First-principles data

## iron cobalt boride (FeCoB2) in Amm2, (010) slab, slab thickness = 5.7 Å
MACE-MPA-0 (machine-learned potential) results
E_surf: 2.56 J/m2